| compound | system | functional | remark | neutral SiH removal energy at frozen geometry [eV] |
|---|---|---|---|---|
| initially bare Si(100), with buckled dimers (p(2×2)), then modified (added H: 3.4 per nm²) | recoil ejection of SiH from the surface, kick along the outward normal to the group SiH as a whole, which has 3 Si-Si bonds to the surface and whose Si lies 1.39 Å below the highest atom, 1.18 nm² cell at 0 K | PBEsol on r2SCAN geometries | the same calculation in r2SCAN missed its lab check on differences between elements' cohesive energies | 6.98 |